Calculated properties

| Crystal | System | Method | Remark | Surface formation energy (mean of both faces, relative to the crystal and free H2O at 0 K) [J/m²] | Energy of adsorption on the initially bare film, per H2O (negative when energetically favoured) [eV] |
|---|---|---|---|---|---|
| m-HfO2 (111) slab in vacuum (P21/c, 2 cation layers) | with 4 H2O taken up on each face per 49 Å² cell | r2SCAN+rVV10 | this method missed its lab check | -0.2 | -1.401 |